r²SCAN gives Sc3Ir2 (I4/mmm) a shear modulus of 54 GPa and a Young's modulus of 138 GPa.
r2SCAN+rVV10 predicts that a (0001)-oriented surface of PtAu2Sn4 (R-3m) has a work function of 4.2 eV.
HSE predicts that Na2UTeO7 (Imma) has a calculated least direct gap of 3.53 eV.
AMSET without the carriers' screening of phonons (r2SCAN's bands fitted to HSE06's, with spin-orbit coupling) gives ordered CuIn0.5Ga0.5Te2 (I-4) a Seebeck coefficient with 10¹⁹ electrons per cm³ at 600 K by AMSET of -137 μV/K and a rate at which polar phonons scatter electrons in the pure crystal at 600 K of 17.5 per ps.
r2SCAN+rVV10, without spin-orbit coupling, over all directions predicts that CaZn2P2 (P-3m1) has a mean electron mass of 0.34 electron masses.
strained cells' levels (r2SCAN, without spin-orbit coupling) gives Cu2CdSiSeS3 (Pmn21) (temperature: 600, bands: hse06, carriers: electrons, doping: 19) an electrons' deformation potential of 5.9 eV.
HSE predicts that HfSnO4 (Cmmm) has a lattice thermal conductivity along a at 300 K by the Boltzmann equation in HSE06 of 28.11 W/(m K), a lattice thermal conductivity along b at 300 K by the Boltzmann equation in HSE06 of 25.55 W/(m K), a lattice thermal conductivity along c at 300 K by the Boltzmann equation in HSE06 of 47.93 W/(m K), a free path beyond which half of the heat is carried at 300 K by the Boltzmann equation in HSE06 of 78.1 nm, a mean lattice thermal conductivity with one isotope of each element at 300 K by the Boltzmann equation in HSE06 of 34.50 W/(m K) and a share of the heat-carrying phonons' scattering that is by four-phonon collisions at 300 K by the Boltzmann equation in HSE06 of 3.4 %.
r2SCAN+rVV10 predicts that the (112) surface of Na3Cd2In9 (Immm) (remark: perhaps lowered by a distortion) has a surface energy of 0.7 J/m².
r²SCAN predicts that Ca2Pt6As3 (P-62m) has a density of 12.02 g/cm³, an energy above competing phases of 64 meV/atom, a cohesive energy of 5.00 eV/atom and a states at Fermi level of 0.33 per eV per atom.
r²SCAN predicts that a (100)-oriented surface of MnV2O5 (Cmcm) has a surface energy of 1.0 J/m².
r²SCAN gives Er3TlS (Pnma) a density of 9.82 g/cm³, an energy above competing phases of 8 meV/atom and a states at Fermi level of 0.48 per eV per atom.
r2SCAN+rVV10 gives Bi2MgTe4 (R-3m) a net moment of 0.0 μB per atom.
r²SCAN predicts that elpasolite-type K2NaGaF6 has a net moment of 0.0 μB per atom.
r²SCAN gives the (061) surface of Ca3Au2Bi2 (Cmmm) a surface energy of 0.6 J/m².
Boltzmann equation in r2SCAN gives YIn(BO3)2 (R-3) a share of the lattice thermal conductivity that is tunnelling between modes at 300 K by the Boltzmann equation in r2SCAN of 2.85 %, a ratio of the best direction's lattice thermal conductivity to the worst's at 300 K by the Boltzmann equation in r2SCAN of 1.18, a lattice thermal conductivity in its worst direction at 300 K by the Boltzmann equation in r2SCAN of 9.34 W/(m K), a mean width of the phonons, as a share of their frequency, at 300 K by the Boltzmann equation in r2SCAN of 1.48 %, a mean lattice thermal conductivity at 300 K by the Boltzmann equation in r2SCAN of 10.46 W/(m K) and a mean lattice thermal conductivity in r2SCAN at 300 K in grains of 20 nm of 4.18 W/(m K).
r²SCAN gives NbCuAl (Amm2) a resistivity at 300 K of a square wire 8 nm wide in r2SCAN, with any correction for spin-orbit coupling of 62.4 μΩ cm, a Drude lifetime of the electrons at 300 K in r2SCAN, with any correction for spin-orbit coupling of 16.1 fs, a phonon-limited resistivity at 77 K by Ziman's formula in r2SCAN, with any correction for spin-orbit coupling of 5.10 μΩ cm, a plasma energy in r2SCAN, with any correction for spin-orbit coupling of 2.74 eV, a rise of the phonon-limited resistivity with temperature at 300 K in r2SCAN, with any correction for spin-orbit coupling of 0.377 % per K and a ratio of the highest to the lowest resistivity by direction of 1.13.